DFT results

Crystal	System	Method	Remark	Bader charge of Zr (ground state) [e]	Bader charge of Zr (with the core hole, counting its charge) [e]
surface-hydroxylated m-ZrO2(-111) (4.5 OH_br/nm²)	surface Zr atom (bonded to 7 O, and to N of the adsorbate; 1.1 Å below the adsorbate-free surface's top heavy atom) beside the adsorbed product of the step O-H* + O-Hf(C5H5)(NMe2)2* → (O)2Hf(C5H5)(NMe2)* + HNMe2 (earlier: HfCp(NMe2)3 binds at O-H and loses NMe2 as HNMe2), surface coverage 0.75 nm⁻²	r2SCAN on r2SCAN+rVV10 geometries	the product may have lower forms	2.67	2.67